Computed values

crystal, functional, remark, result, expt.
Hf(0001)/SnO(001), r²SCAN+rVV10, -, shortest distance across 2.93 Å; interface dipole 0.797 eV, -
Ti(101̄1) on cubic CdS(110), r²SCAN+rVV10 with HSE06 band edges, this method failed a lab check: a barrier's change between two metals on one substrate, electron barrier 0.133 eV; hole barrier 1.98 eV, "Ti on CdS: Schottky barrier for electrons 0.84 eV (300 K, n-type; average where reported values spread)"